DFT results

According to PBEsol, Ta2WN3 in P-62m has a formation energy per atom of -1.04 eV/atom.